Calculated properties

DFT-PBEsol predicts that the band of the symmetric Al-C stretch of CH3 bonded to Al (one mode per cell) at the reacting site after the step O-SiMe3* + AlMe3 → O-AlMe2* + SiMe4 (earlier: SiMe3(NMe2) binds at O-H and loses NMe2 as HNMe2) on α-cristobalite SiO2(101) with a single-silanol density of 4.9 nm⁻² (A_cell = 1.6 nm²) (remark: the product may have lower forms) has a bond length averaged over the stretching bonds of 1.968 Å.